4H-SiC in P63mc, Rh on C's site, 4H polytype, quasi-cubic (k) C site, charge -1, Rh relaxed off the site, no free-carrier scattering, averaged over directions
functional: HSE06 (partly with r2SCAN force constants) + T-matrix and Boltzmann transport
remark: the same calculation in r2SCAN missed its lab check on dopants that give free carriers; the defect's scattering is probably a little low; from a small supercell, whose images affect the defect strongly
lattice contribution to the thermal conductivity at room temperature with 1 × 10¹⁷ defects per cm³: 465 W/m·K
κL at room temperature with 1 × 10¹⁸ defects/cm³: 424 W/m·K
κL at room temperature with 1 × 10¹⁹ defects/cm³: 310 W/m·K
lattice thermal conductivity κL (300 K, 1e20 defects/cm³): 148 W/m·K

zinc indium gallium oxide (ZnInGaO4) in R3m, no. 160, substitutional lead impurity at the indium site, ordered cell, q = +1, no phonon-electron scattering, isotropic average
functional: r2SCAN + T-matrix and Boltzmann transport
remark: this method missed its lab check on dopants that give free carriers; the defect's scattering is probably a little low; the real, disordered material conducts heat much less well
lattice contribution to the thermal conductivity at room temperature with 1 × 10¹⁷ defects per cm³: 24.0 W/m·K
κL at room temperature with 1 × 10¹⁸ defects/cm³: 23.9 W/m·K
κL at room temperature with 1 × 10¹⁹ defects/cm³: 23.6 W/m·K
lattice thermal conductivity κL (300 K, 1e20 defects/cm³): 21.1 W/m·K
lattice part of the thermal conductivity at room temperature with 1 × 10²¹ defects per cm³: 13.9 W/m·K

β-Ga2O3 in C2/m, no. 12, substitutional strontium impurity at the gallium site, octahedrally coordinated Ga site, q = -1, defect density 1e20 cm⁻³, without phonon-carrier scattering, orientation-averaged
functional: r2SCAN + T-matrix and Boltzmann transport
remark: this method missed its lab check on dopants that give free carriers; the defect's scattering is probably a little low
κ_lat at room temperature with the defect modeled as a pure force-constant perturbation: 14.2 W/m·K

wurtzite ZnO in P6_3mc, no. 186, substitutional boron impurity at the oxygen site, defect charge +3, off-center B resembling an interstitial next to a vacancy, scattering by free carriers excluded, 1e20 defects per cm³, mean over crystal directions
functional: HSE06 (partly with r2SCAN force constants) + T-matrix and Boltzmann transport
remark: the same calculation in r2SCAN missed its lab check on dopants that give free carriers; the defect's scattering is probably a little low; from a small supercell, whose images affect the defect strongly; the force constants are rough
κ_lat at room temperature with the defect modeled as a pure force-constant perturbation: 20.1 W/m·K